Calculations on Mg2PtPd3 (Cmmm) with AM05 yield a density of states within about 0.4 eV of the Fermi energy of 0.516 states/eV per atom.
With DFT (PBEsol), we obtain for In substituting for Ge in Ba3GeO5 (P-43m) (1 in 4) a total magnetic moment per cell of 1 μ_B and a maximum site-projected spin moment of 0.239 μ_B.